Calculated properties

triclinic MoTe4Br (P-1), free-standing 2D crystal, 1L | PBE+D3(BJ) | electron affinity: 4.09 eV
InGa4P5 (Cm), (010) surface, 5.8 Å film | optB88-vdW | electron affinity: 5.04 eV
chalcopyrite AIS, (110) face, thickness t = 6.3 Å | DFT (LDA) | electron affinity: 4.48 eV
rhombohedral NaCoOTe (R3m), (11-20) face, thickness t = 4.9 Å | DFT-r2SCAN (remark: doubtful: the cells may differ in a second way, such as a distortion that only some of them made, so their differences needn't come from the stated change) | electron affinity: 3.79 eV
rhombohedral ScAlO3 (scandium aluminate) (R3c), (11-20) face, thickness t = 10.1 Å | BLYP | electron affinity: 2.54 eV
SnSi2Ge3 (P3m1), (11-20) surface, 4.1 Å film, hydrogen-capped | DFT-r2SCAN | electron affinity: 2.83 eV
monoclinic ZrSnS4 (P2/m), free-standing 2D crystal, 2L | PBE+D3(BJ) | electron affinity: 6.33 eV
BaLa2HfO6 (P21/c), (001) surface, 13.1 Å film | DFT-PBEsol | electron affinity: 1.15 eV